## tetragonal TiIrGa₅ in P4/mmm, no. 123
DFT (r2SCAN) results
ρλ along the worst axis: 21.2 ×10⁻¹⁶ Ω m²